Calculated properties

Task: estimate the r2SCAN result for Li2HfWO6 (space group Pc).
Answer: formation energy -2.7 eV per atom

Q: What does r2SCAN+D4 give for tetragonal Ta3S2 (space group I4/mmm, #139)?
A: The calculated density is 11.46 g/cm³ and the DOS at the Fermi level is 0.35 per eV per atom.

Task: estimate the HSE06 result for orthorhombic potassium metaphosphate (space group Pnma, #62).
Answer: theoretical smallest direct gap 6.69 eV, calculated density 2.35 g/cm³ and E_hull (compound itself excluded from the hull) 12 meV atom⁻¹
In the lab, KPO3 (phase not stated) shows a density of 2.39 g/cm³.

Q: What does r2SCAN give for cubic Ti4N (space group Pm-3m, #221)?
A: The compression modulus is 164 GPa.

Task: estimate the r2SCAN+rVV10 result for a neutral oxygen-site vacancy (V_O) in trigonal Al2Rb2Sb2O7 (space group P-3m1, #164).
Answer: change in net magnetic moment per vacancy 0.00 μ_B

Q: What does r2SCAN give for the (001) surface of TaV3C2 (space group Imma)?
A: The vacuum work function is 3.6 eV.

Q: What does HSE06, as a correction to r2SCAN+rVV10 give for orthorhombic lead uranate(1 0 0) surface (space group Pbcm, #57)?
A: The HSE06 depth of the valence band maximum below the vacuum level is 5.37 eV and the electron affinity χ calculated with HSE06 is 2.31 eV.

Task: estimate the r2SCAN result for tetragonal Fe2YB2(0 0 1) surface (space group I4/mmm, #139).
Answer: vacuum work function 2.5 eV

Q: What does r2SCAN+rVV10 give for InMo6Se4S4 (space group P1)?
A: The compression modulus is 69 GPa.

Q: What does r2SCAN+rVV10 give for monoclinic Nb6K3SBr17 (space group C2/c, #15)?
A: The formation energy is -1.3 eV per atom.

Task: estimate the r2SCAN result for orthorhombic MoGdB4 (space group Pbam, #55).
Answer: theoretical smallest direct gap 0.23 eV

Q: What does r2SCAN+rVV10 give for tetragonal Cd4TeSe3 (space group I-42m, #121)?
A: The formation energy is -0.7 eV per atom.